Task: estimate the HSE06 on r2SCAN geometries result for 3C-SiC (F-43m) with V on 3.12% of the Si sites (1.5×10²¹ cm⁻³) (periodic array of neutral dopants, at the undoped r2SCAN lattice, site symmetry -42m, no spin-orbit coupling) (remark: not checked against measurements; another form is close in energy, and other methods may prefer it).
Answer: mean energy of the third-lowest minority-spin V d level in the conduction band (above the valence band edge) 4.35 eV, bottom of the third-lowest minority-spin V d level in the conduction band (above the valence band edge) 4.13 eV, top of the third-lowest minority-spin V d level in the conduction band (above the valence band edge) 4.50 eV, filling of the third-lowest minority-spin V d level in the conduction band 0.0 % and share on V of the third-lowest minority-spin V d level in the conduction band 55 %